Calculated properties

crystal & symmetry & case & functional & remark & result \\
\hline
RhKTe$_{2}$ & #166 & $\mathrm{Pb_{Rh}}$ defect, 1 in 7 & DFT-PBEsol & - & substitution energy 0.98 eV \\
Zn$_{2}$NiPt$_{6}$(010) surface & #69 & 11.2 Å film & DFT-HSE06 & doubtful & workfunction 5.57 eV \\
AuPt(10$\bar{1}$0) surface & #194 & 14.5 Å film & EAM (force field) & - & surface energy σ 1.40 J m-2 \\
V4InC2Sb & P-6m2 & - & DFT-HSE06 & - & DOS within ~0.2 eV of E$_{F}$ 0.439 states/eV per atom \\
BaAgBiS3 & P21/m & (100) surface, 8.2 Å film & HSE12 & - & calculated minimum direct band gap 1.140 eV \\
Fe4GaAl3 & Pmmm & - & optB88-vdW & - & DOS within ~0.4 eV of E$_{F}$ 1.129 states/eV per atom; electron spin polarization in an energy window around E$_{F}$ -52.38 %; maximum local spin moment 0.919 μ_B \\
VRb$_{2}$F$_{2}$Cl$_{4}$(110) surface & #12 & 11.2 Å film & DFT-r2SCAN & - & ionization potential (IP) 6.35 eV \\
Co$_{6}$IrTa & #123 & - & r2SCAN+rVV10 & - & DOS within ~0.4 eV of E$_{F}$ 0.850 states/eV per atom; electron spin polarization in an energy window around E$_{F}$ -53.17 %; maximum local spin moment 1.841 μ_B \\
Al$_{4}$Co$_{5}$W & #123 & - & PET-OMat-S (machine-learned potential) & - & V/N 11.9 A^3/atom \\
Ga$_{4}$Co$_{5}$Mg & #123 & - & DFT-PBEsol & - & lowest zone-center optical phonon frequency (negative if imaginary) 79.90 1/cm \\
Si$_{7}$Ge$_{4}$Sn$_{3}$ & #8 & $\mathrm{Sn_{Si}}^{0}$ defect (site 5 of 7), 42-atom cell & DFT-r2SCAN & - & mean radial shift ⟨Δr⟩ of the defect's first neighbours (negative if inward) 0.166 Å; largest atomic shift in the host crystal 0.188 Å \\
Sn$_{4}$Pt$_{2}$Mn(10$\bar{1}$1) surface & #166 & 11.1 Å film & DFT-r2SCAN & - & surface energy σ 0.81 J m-2 \\
V$_{2}$CaO$_{6}$ & #12 & $\mathrm{Cd_{V}}$ defect, 1 in 6 & DFT-r2SCAN & - & net spin magnetisation per cell 3 μ_B; maximum local spin moment 1.069 μ_B \\
CuAg$_{2}$Co$_{2}$ & #160 & $\mathrm{V_{Co}}^{0}$ defect (next to 3 Ag, 6 Co and 3 Cu), 35-atom cell & DFT-PBEsol & - & DOS within ~0.4 eV of E$_{F}$ 0.914 states/eV per atom; electron spin polarization in an energy window around E$_{F}$ -66.32 %; net spin magnetisation per cell 21.78 μ_B; maximum local spin moment 1.784 μ_B \\
Nb2Fe & I4/mmm & (100) surface, 7.8 Å film & MEAM (force field) & - & surface energy σ 2.42 J m-2 \\
Ga$_{2}$Ir$_{4}$SrGe$_{4}$(001) surface & #121 & 4.5 Å film & HISS & - & workfunction 4.99 eV \\
Cd$_{3}$SbClI$_{2}$ & #6 & $\mathrm{Br_{I}}$ defect (2-fold site), 1 in 8 & optB88-vdW & - & substitution energy -0.19 eV \\
Cd$_{3}$LiCsO$_{4}$ & #8 & $\mathrm{V_{Cd}}^{0}$ defect (site 1 of 3), 27-atom cell & AM05 & - & net spin magnetisation per cell 2 μ_B; maximum local spin moment 0.523 μ_B \\
Rb$_{2}$TeBrCl$_{3}$I$_{2}$ & #8 & - & DFT-HSE06 & - & hole conductivity effective mass (directional harmonic mean) 1.468 m₀; mixing energy relative to Rb$_{2}$TeBr$_{4}$I$_{2}$ and Rb$_{2}$TeCl$_{4}$I$_{2}$ in the I4/m structure 1.341 meV atom⁻¹ \\
Zn$_{2}$Hg$_{3}$Mg$_{2}$SbTe$_{6}$ & #1 & close pair & optB88-vdW & doubtful: it includes the strain energy of another functional's geometry & defect pairing energy (negative when pairing is favourable) -0.291 eV \\
PtSbSe(11$\bar{2}$0) surface & #156 & 3.9 Å film & BEEF-vdW & doubtful & DOS within ~0.2 eV of E$_{F}$ 0.814 states/eV per atom \\
Y$_{3}$Ge$_{2}$Si$_{2}$(001) surface & #12 & 13.4 Å film & HSEsol & - & calculated band gap 0.00 eV \\
hexagonal VSi$_{2}$(11$\bar{2}$0) surface & - & 9.8 Å film & rMS-RPBEl & doubtful: it includes the strain energy of another functional's geometry & surface energy σ 2.31 J m-2 \\
BiGa$_{2}$Ir$_{4}$Nb$_{4}$Sb & #82 & - & MACE-MPA-0+D3(BJ) (machine-learned potential) & - & bulk modulus B$_{0}$ 179 GPa \\
GeSi4C4Sn & I-4 & neutral Si vacancy, 40-atom cell & DFT-HSE06 & - & calculated largest spacing between adjacent energy levels near the Fermi level 1.175 eV; calculated E$_{gap}$ (HOMO-LUMO) 1.175 eV \\
Ir$_{3}$Ru(10$\bar{1}$1) surface & #194 & 9.6 Å film & DFT-HSE06 & - & DOS within ~0.2 eV of E$_{F}$ 0.820 states/eV per atom \\
Bi$_{2}$FeBa$_{3}$O$_{9}$ & #164 & $\mathrm{V_{O}}^{0}$ defect (next to 1 Fe), 30-atom cell, from the pure elements & DFT-PBEsol & - & E$_{f}$ 1.19 eV \\
In2HfSiO7 & Cm & - & HSE06+BSE & - & refractive index at λ = 589 nm from the Bethe–Salpeter equation 1.972 \\
Ni$_{3}$Ca$_{2}$O$_{8}$(110) surface & #12 & 10.0 Å film & DFT-PBEsol & - & surface energy σ 1.15 J m-2 \\
CrNb$_{3}$ & #225 & - & r2SCAN+SOC & - & DOS within ~0.4 eV of E$_{F}$ 1.244 states/eV per atom \\
Pt$_{4}$VS$_{3}$Se$_{7}$ & #8 & - & PBEsol+DMFT & - & highest long-lived on-site d-electron moment in the paramagnetic (PM) phase 1.670 μ_B; largest instantaneous d-shell moment m$_{inst}$ 2.263 μ_B \\
AuAsTe & Pca21 & sheet, 1 layer & optB88-vdW & - & calculated band gap 0.70 eV \\